compound; space group; system; theory; relative energy per cell of 48 atoms (reference spin state: largest moment 0.4 μB, sum of moments 1.27 μB) [eV]
NbP; I41md; free-standing 1.71 nm diameter [100] nanowire, 48 atoms per repeat, as Nb24P24, in a competing spin state with moments of up to 0.37 μB that sum to 0.95 μB; PBEsol on rescaled r²SCAN geometries; 0.014